{"compound": "Fe2Ni4S3Se", "space_group": "No. 8", "method": "PET-OMat-S (machine-learned potential)", "volume [Å³/atom]": 13}
{"compound": "SeTeV6", "space_group": "No. 143", "system": "at 3 GPa", "method": "PET-OMAD-S (machine-learned potential)", "volume [Å³/atom]": 13}
{"compound": "Al3As2GaN2", "space_group": "No. 8", "method": "DFT-PBEsol", "volume [Å³/atom]": 16}
{"compound": "C10H6Br2AgI4N2", "space_group": "No. 2", "method": "rVV10", "volume [Å³/atom]": 18}
{"compound": "FeGa5Os4", "space_group": "No. 123", "system": "+1.6% biaxial strain in the (110) plane", "method": "PET-OMat-S (machine-learned potential)", "volume [Å³/atom]": 14}
{"compound": "MnPd9Ta2", "space_group": "No. 139", "system": "I4/mmm order with 56% unlike pairs", "method": "DFT-PBEsol", "volume [Å³/atom]": 15}
{"compound": "C3Hf3NNb", "space_group": "No. 38", "method": "DFT (r2SCAN)", "volume [Å³/atom]": 12}
{"compound": "CaHg4O8Sr3", "space_group": "No. 6", "method": "DFT-PBEsol", "volume [Å³/atom]": 15}